{"compound": "ferroelectric Pca2_1 Hf0.5Zr0.5O2(001) film sandwiched between Ti-terminated TiN(111) electrodes under short-circuit conditions", "system": "8 cation planes thick, ordered alloy, rock-salt TiN strained to fit the film, abrupt single-domain model, polarization counted from cubic fluorite, with Ta in place of all the outermost cations and 1/2 O added for each outermost cation at its top interface, polarized toward the top interface, at the interface that the polarization points away from", "method": "r2SCAN+rVV10", "remark": "not checked against measurements", "interface distance d from the film's terminal cations to the electrode's first atomic layer [angstrom]": 2.79, "buckling of the interfacial electrode plane [angstrom]": 0.16, "electrode Bader charge (half nearest the interface) [e/nm²]": 6.17, "mean QTAIM charge of the outermost O atoms in the film [e]": -1.40, "z(outermost O) − z(outermost cations) in the film (z pointing outward) [angstrom]": 1.69}